Computed values

A (1 1 1)-oriented surface of C-type lutetium sesquioxide (terminated by 3 O, with 3 O and 3 O beneath, from the bulk band edges) was studied in DFT-r2SCAN, where its E_vac − E_VBM equals 6.08 eV.